DFT results

| Compound | Symmetry | System | Theory | Remark | Result |
|---|---|---|---|---|---|
| gaseous IrF3(OH) | - | name: trifluoro(hydroxo)iridium | binary-encounter-Bethe (BEB) theory on Hartree-Fock orbitals with an ωB97M-V threshold | not checked against measurements; its ionization threshold is unsure; Hartree-Fock's electronic state may differ from DFT's | total ionisation cross section σ_ion for 100 eV electrons 8.28 Å²; total ionisation cross section σ_ion for 200 eV electrons 7.65 Å²; total ionisation cross section σ_ion for 500 eV electrons 5.09 Å²; total ionisation cross section σ_ion for 1000 eV electrons 3.25 Å² |
| amorphous InGaZnO_x (In/Ga/Zn molar ratio 1/2/1) | - | O atom (neighbours Ga at 1.85 Å (which has 4 O), Ga at 1.85 Å (4 O), Ga at 2.04 Å (6 O); 2.68 Å from the defect) at an O vacancy (charge +2; the missing O was bonded to 2 In and 1 Ga; nearest metals In at 2.4 Å, Ga at 2.6 Å, Ga at 2.8 Å, In at 3.0 Å and Ga at 3.2 Å) | DFT (r2SCAN) | such values missed their lab check; a learned potential made the glass | ¹⁷O quadrupolar coupling constant C_Q 5.10 MHz; electric field gradient asymmetry parameter 0.78 |
| CH2CH* + O* -> C2H2* + OH* on Mo (110) | - | - | RPBE//rev-vdW-DF2 | not checked against measurements | ΔE of reaction with adsorbates at infinite separation 0.00 eV |
| monoclinic (P21/c) ZrO2 with Ti on 6.25% of the cation sites | - | clamped to the polar phase's (001) plane at 0% biaxial strain, in its own lowest orientation, one quasi-random Zr30Ti2O64 cell | r2SCAN+rVV10 | - | average Born effective charge of Ti 5.18 e; average Born effective charge of Zr 5.32 e; average Born effective charge of O -2.66 e |
| 12-cation-layer α-Al2O3(10-10) slab (corundum, R-3c) in vacuum | - | Miller indices referred to a 4.8 × 4.8 × 13.0 Å cell, 3 HF adsorbed per 62 Å² surface cell on each side | LDA on r2SCAN+rVV10 geometries | not checked against measurements | γ_surf (mean of both faces, relative to the crystal and free HF at 0 K) 0.5 J m⁻²; formation energy from bulk corundum (α, R-3c) and free HF molecules at 0 K 73.7 meV per cation; [E(slab + n HF) − E(bare slab) − n E(HF)]/n -2.738 eV |
| the gas-phase dissociative electron attachment e⁻ + RhClBr2 → RhClBr⁻ + Br | - | - | r2SCAN-D4//ωB97X-D3(BJ) | not checked against measurements; a ground state's spin is unsure | thermodynamic energy threshold E_thr at 0 K -1.27 eV |
| non-crystalline Y2Si2O7 | - | reaction Si-O + H2O → Si-OH + H-O of one molecule with one Si-O bond, one scissile bond (1.57 Å, chosen for a low TS), attacked Si center bound to 4 O, leaving-group O to 1 Si and 1 Y at 139° to the scissile bond | PBE0-D3(BJ) on r2SCAN+rVV10 geometries | the same calculation in r2SCAN+rVV10 missed its lab check on reaction energies; a learned potential made the glass; other bonds change too; the search is unsure in glasses with a metal; the attacked bond doesn't fully break; includes a lasting rearrangement of the glass | overall reaction energy from the free gas molecule and guest-free glass to the product (negative if downhill) -0.49 eV |
| α-Si3N4 | P31c | interstitial Au | hybrid DFT (HSE06) | - | shortest Au–N bond length, q = +1 2.23 angstrom; shortest Au–N bond length, q = 0 2.40 angstrom; shortest Au–N bond length, q = -1 2.64 angstrom; shortest Au–Si bond length, q = -3 2.48 angstrom; shortest Au–Si bond length, q = -5 2.56 angstrom |